r2SCAN meta-GGA gives HfTiN (space group Pmn2<sub>1</sub>, #31) a mean net atomic charge of Hf from Bader analysis of 0.85 e, a mean net atomic charge of Ti from Bader analysis of 1.16 e and a mean net atomic charge of N from Bader analysis of -2.01 e.

r2SCAN meta-GGA gives ordered Ba<sub>0.5</sub>Sr<sub>0.5</sub>Ge (space group Pmc2<sub>1</sub>, #26) a mean net atomic charge of Ba from Bader analysis of 1.10 e, a mean net atomic charge of Sr from Bader analysis of 1.31 e and a mean net atomic charge of Ge from Bader analysis of -1.21 e.